DFT results

Crystal	Space group	Functional	Remark	Magnetization M [μ_B/atom]
Ba2NiTiO6	P-3m1	r2SCAN+rVV10	-	0.00
NbMoH4	P4/mmm	r2SCAN meta-GGA	-	0.00
TbCuS2	P21/c	r2SCAN meta-GGA	4f moments left out	0.00
Tm2GaGe2	P4/mbm	r2SCAN meta-GGA	4f moments left out	0.00
FrB3O5	C2/c	r2SCAN meta-GGA	-	0.00
LaCuSe2	P21/c	r2SCAN meta-GGA	-	0.00
Ca3Pd2Zn4Ga5	Immm	r2SCAN meta-GGA	-	0.00
Nb2BN	Cmcm	r2SCAN+rVV10	-	0.00
Yb2RhAg3	R-3m	r2SCAN meta-GGA	-	0.00
CaZrAs	I4/mmm	r2SCAN+rVV10	-	0.00
MgAl2Cl6	R-3	r2SCAN meta-GGA	-	0.00
BiPO4 (bismuth phosphate)	C2	DFT (PBEsol)	-	0.00
LuIrH	P4/mmm	r2SCAN+rVV10	-	0.00
LaCuSi	P6_3/mmc	r2SCAN+rVV10	-	0.00
TlInS2 (thallium indium disulfide)	R-3m	r2SCAN meta-GGA	-	0.00
Mg2MoTe2Cl4	P3m1	r2SCAN+rVV10	-	0.00
cubic dicalcium stannide	Fm-3m	r2SCAN meta-GGA	-	0.00
KLaMgCl6	P3	r2SCAN+rVV10	-	0.00
Li2Pd3PtH2	P4/mmm	DFT (PBEsol)	-	0.00
double perovskite La2MgGeO6	-	HSE06 hybrid DFT	-	0.00
Te4I4Br4	I-4	r2SCAN+D4	-	0.00
NbOI3	C2	r2SCAN+rVV10	-	0.00
Sr3H3I2Br	P4/nmm	r2SCAN+rVV10	-	0.00
LiBeBr3	P4_2/mnm	r2SCAN+rVV10	-	0.00